First-principles data

r2SCAN meta-GGA run on orthorhombic TiMnCo (Imma, #74) finished: magnitude of the Mn quadrupole coupling constant = 39.3 MHz, highest ν_NQR(Mn) = 11.7 MHz, cobalt electric field gradient (Vzz) = -6.57 ×10²¹ V/m², EFG asymmetry parameter η at the Co site = 0.52, magnitude of the Co quadrupole coupling constant = 66.7 MHz, highest ν_NQR(Co) = 13.9 MHz
r2SCAN shifted to the HSE06 gap run on hexagonal Er3CuGeS7 (P63, #173) (remark: 4f levels left out) finished: direct-transition absorption onset at α = 1 × 10⁴ cm⁻¹ = 3.05 eV, calculated E_onset − Eg = 0.29 eV, direct-transition absorption onset at α = 10 × 10⁴ cm⁻¹ = 3.57 eV, absorption coefficient at 589 nm from direct transitions = 0.00 per μm, ideal solar cell efficiency for a 0.5 μm thick absorber with direct absorption only = 3.9 %